Calculated properties

## C2H4 adsorbed on the clean Ir(111) surface, undissociated, 0.98 molecules/nm²
RPBE results
shortest adsorbate–surface C–Ir distance: 2.16 angstrom